Computed values

When an I atom (bonded to Hf, and to Ta of the surface; one of 4 alike) of intact adsorbed HfI4 on uncovered, distorted (100) face of TaN in its cubic phase (adsorbed at a surface density of 0.65 × 10¹⁴ per cm²) is calculated with RPBE ΔSCF on r²SCAN+rVV10 geometries (remark: its lab check passed, but had no case like this; the thin slab distorts; the surface is metastable, as it has a lower form; the slab is probably too thin, so it may be 0.4 eV off), the I 3d5/2 BE (vs. E<sub>F</sub>, one-point calibration to experiment) is 620.45 eV.